First-principles data

Task: estimate the r2SCAN, from the Fermi surface result for LaPd2Si [Pnma].
Answer: ⟨ω_p⟩ 2.29 eV

Q: What does rev-vdW-DF2 give for TiHCl [Pmmn]?
A: The ρ is 3.07 g/cm3, the decomposition energy ΔE_d (compound minus competing phases) is 185 meV per atom and the DOS at E_F is 0.73 per eV per atom.